Crystal & Symmetry & System & Theory & Result \\
\hline
tetragonal Bi$_{2}$SnY$_{4}$ & I$\bar{4}$2d, #122 & 119Sn Mössbauer spectrum & r²SCAN+rVV10 & isomer shift against CaSnO3 or SnO2 (Sn) 1.80 mm/s; quadrupole splitting (Sn) -0.52 mm/s; field gradient Vzz (Sn) 6.31 ×10²¹ V/m²; field gradient's asymmetry (Sn) 0.00 \\
orthorhombic S$_{4}$SbY$_{5}$ & Immm, #71 & - & hybrid DFT (HSE06) & calculated band gap with spin-orbit coupling 0.00 eV \\
cubic Ba$_{2}$BiO$_{6}$Sb & Fm$\bar{3}$m, #225 & 121Sb Mössbauer spectrum & DFT (r2SCAN) & isomer shift against InSb (Sb) 7.54 mm/s; quadrupole coupling (Sb) 0.00 mm/s \\
rhombohedral Np$_{3}$S$_{8}$Tl$_{3}$U & R$\bar{3}$m, #166 & - & r²SCAN+rVV10 & states at the Fermi level 0.22 per eV per atom \\
monoclinic C$_{14}$H$_{14}$AgClN$_{4}$O$_{6}$ & C2/c, #15 & - & hybrid DFT (HSE06) & calculated least direct gap 3.61 eV; calculated band gap with spin-orbit coupling 3.59 eV \\
monoclinic AsCuNaO$_{4}$ & P2$_{1}$/c, #14 & - & DFT (r2SCAN) & mean electron mass 19.00 m_e \\
monoclinic Cs$_{4}$H$_{6}$Zn & Cm, #8 & - & r²SCAN+rVV10 shifted to the HSE06 gap & refractive index at long wavelengths 1.73; electronic permittivity 3.00; refractive index at 589 nm 1.78; birefringence at long wavelengths 0.025; birefringence at 589 nm 0.035; Abbe number 18 \\
C9H17NO2 & P-1 & - & r²SCAN+rVV10 & electrons per atom (filled shells, N 2p) 4.1; band centre from the valence band top (filled shells, N 2p) -4.87 eV \\